dissociation of adsorbed TiBr$_4$ into TiBr$_3$* and Br* on Si-terminated C54 TiSi$_2$(111) by rev-vdW-DF2 => Ti-Br separation at the saddle point for the dissociating bond 3.61 Å, magnitude of the imaginary frequency at the transition state in the rigid-slab approximation 22 cm-1, q$_{Bader}$(ads) at the TS -0.65 e, zero-point energy contribution to the forward activation barrier -0.01 eV
Al(N(CH$_3$)$_2$)3 + TiBr$_4$ → Al(N(CH$_3$)$_2$)3Br + TiBr$_3$ (all species adsorbed, γ-TiAl(110), Al termination) by rev-vdW-DF2 (remark: the program warned about an electronic state) => Ti-Br separation at the saddle point for the dissociating bond 2.92 Å, transition-state Al–Br distance for the bond being formed 3.02 Å, magnitude of the imaginary frequency at the transition state in the rigid-slab approximation 71 cm-1, q$_{Bader}$(ads) at the TS -2.07 e, zero-point energy contribution to the forward activation barrier 0.01 eV
Br-loss step TiNBr(a) → TiN(a) + Br(a) on the N/Ti-terminated TiN(100) slab by rev-vdW-DF2 => Ti-Br separation at the saddle point for the dissociating bond 4.10 Å, magnitude of the imaginary frequency at the transition state in the rigid-slab approximation 15 cm-1, q$_{Bader}$(ads) at the TS -0.70 e, zero-point energy contribution to the forward activation barrier -0.01 eV
reaction TiBr$_4$* + AlI$_2$* → AlBrI$_2$* + TiBr$_3$* on the Al-terminated Al$_3$Ti(110) surface by rev-vdW-DF2 (remark: further bonds break past the saddle) => Ti-Br separation at the saddle point for the dissociating bond 3.59 Å, transition-state Br–Al distance for the bond being formed 2.47 Å, magnitude of the imaginary frequency at the transition state in the rigid-slab approximation 19 cm-1, q$_{Bader}$(ads) at the TS -2.02 e, zero-point energy contribution to the forward activation barrier -0.01 eV